Computed values

Si-I, platinum–fluorine complex (Pt_Si–F_i), net spin 0 μB at charge +1 and 1 μB at charge 0, in a metastable form at charge +1 by HSE06 + one-dimensional multiphonon theory (remark: from an extrapolated curve; other routes probably dominate; such values missed their lab check badly, and real capture can be far faster) => direct MPE electron capture cross section at room temperature (initial charge +1) 5.1e-20 cm², direct MPE electron capture cross section at 150 K (initial charge +1) 4.8e-22 cm², direct MPE electron capture cross section at 450 K (initial charge +1) 8.4e-19 cm², Cn (300 K, direct multiphonon capture, defect charge q = +1 before capture) 1.1e-12 cm³/s, activation energy of the electron capture cross-section near 300 K, charge state +1 0.19 eV, direct MPE hole capture cross section at room temperature (initial charge 0) 2.3e-20 cm²
Y on Ti's site in amorphous Ti38B25N37, mean over sites by DFT (r2SCAN) (remark: not checked against measurements; a learned potential made the glass; sites were chosen for an easy hop of the host's atom) => migration barrier into a neighboring Ti vacancy 0.27 eV
diffusion of the O self-interstitial along the (111) twin boundary in monoclinic HfO2, charge -2 by DFT (r2SCAN) (remark: this method missed its lab check; no finite-size charge correction; the two grains differ in potential) => migration activation energy Ea,m parallel to [1-10] 1.74 eV, activation energy for in-plane migration normal to [1-10] 1.90 eV, lowest-direction migration energy relative to bulk 1.51 eV
a-Ga-Zn-O (cation ratio Ga:Zn = 1:5), Zn atom (bonded to 4 O; 3.94 Å from the defect) at an O vacancy holding one H (charge +1; as H on metal; the missing O was bonded to 1 Ga and 3 Zn; nearest metals Ga at 1.7 Å, Zn at 2.0 Å, Zn at 2.3 Å, Zn at 2.4 Å and Zn at 3.4 Å) by DFT (r2SCAN) (remark: such values missed their lab check; a learned potential made the glass) => QCC C_Q for Zn-67 -19.3 MHz, quadrupolar asymmetry 0.48
an In dangling bond (backed by two P and one O) near the interface of Al2O3 on In-terminated InP(001), 0.4 Å into the InP from interface 2, the lower cation-terminated (001) face of InP against Al2O3, total charge +1, reaction: In-H → bare In + H in a nearby bond by r²SCAN + harmonic transition-state theory (remark: one path at one site in one model; the bonds that change differ from those named; the products have a lower arrangement; only H's modes are counted; no tunnelling; not checked against measurements) => reverse H/D kinetic isotope effect at 125 °C 2.0, reverse H/D kinetic isotope effect at 400 °C 1.6
gaseous SiH3(CF3), name: (trifluoromethyl)silane by binary-encounter-Bethe (BEB) theory on G0W0 levels//ωB97X-D3(BJ) (remark: not checked against measurements) => electron-impact TICS at 200 eV 7.69 Å², electron-impact TICS at 500 eV 4.86 Å², electron-impact TICS at 1000 eV 3.04 Å²
aqueous cleavage of the Si-C bond of Si(OH)F2-CH2SiH3 (a cluster model of SiC or SiCO) by water (helped by ethylenediamine), 3 further explicit waters, etchant at 1 mol/L, associative path by LC-ωPBE-D3(BJ)/SMD//B3LYP-D4 (remark: this method missed its lab check; the change with temperature is unreliable) => log10 of the Eyring rate constant per bond (s⁻¹) at 80 °C and 1 M etchant -7.5
gas-phase reaction Al(CH3CH(CH3)O)(CH3)2 + Si(NH2)(OSiH3)3 → Al(NHSi(OSiH3)3)(CH3)2 + CH3CH(CH3)OH, second reactant: a molecular model of an amino group on oxide; surface modeled: silicon oxynitride by collision-limit rate theory on PBE0-D3(BJ)//ωB97X-D3(BJ) (remark: not checked against measurements; no saddle was found, and the real rate may be far lower; the pair has a much lower bound form, so the molecule may stay on the site instead; the new group bends back onto the metal, which a surface may not allow; the path was sought to a higher form of the product, so it may be slower) => log10 k∞ at 100 °C (upper limit, k∞ in cm³ molecule⁻¹ s⁻¹) -13.0, log10 k∞ at 200 °C (upper limit, k∞ in cm³ molecule⁻¹ s⁻¹) -12.6, log10 k∞ at 300 °C (upper limit, k∞ in cm³ molecule⁻¹ s⁻¹) -12.3, log10 k∞ at 400 °C (upper limit, k∞ in cm³ molecule⁻¹ s⁻¹) -12.0